Computed values

Within HSE, the V<sub>O</sub>–V<sub>Al</sub> complex in θ-Al<sub>2</sub>O<sub>3</sub> (charge +2, spin 3/2, on the Al site with 4 O at a mean 1.77 Å and the O site with 3 Al at a mean 1.83 Å, about Cs symmetry, nucleus: Al with 6 O at 1.85 to 2.02 Å, 1.91 Å from the atom with the most spin, mean of 2 alike) (remark: the ground state is unsure; the isotropic part lacks core polarization) is found to have a principal ²⁷Al hyperfine value (smallest in size) of -7.07 MHz, a principal ²⁷Al hyperfine value (middle in size) of -8.20 MHz and a principal ²⁷Al hyperfine value (largest in size) of -8.42 MHz.

Within HISS, one extra H2O molecule (intact or dissociated into two OH groups) in low-density a-InGaZnO<sub>4</sub> (5.24 g/cm³) (remark: a learned potential made the glass; not checked against measurements, and a related check on crystals missed) is found to have a standard deviation over sites beside voids of the energy as two hydroxyls less that as the whole molecule of 0.21 eV.

the gas-phase dissociative ionization e⁻ + Ir(MeCp) → Ir + MeCp⁺ + 2 e⁻ was studied in PBE0-D3(BJ)//ωB97X-D3(BJ) (remark: not checked against measurements; includes a large, rough spin-orbit shift; a ground state's spin is unsure), where its thermochemical threshold energy at 0 K equals 10.75 eV.

a Si vacancy near the interface of SiO2 on Si(001) under 1.5% biaxial compression (7.7 Å into the Si from interface 1, at a site bonded to 4 Si) was studied in HSE (remark: one site in one model; one charge is only metastable; this method missed its lab check), where its transition level above valence band of amorphous SiO2 (+1/0) equals 3.49 eV and its transition level below conduction band of amorphous SiO2 (+1/0) equals 3.99 eV.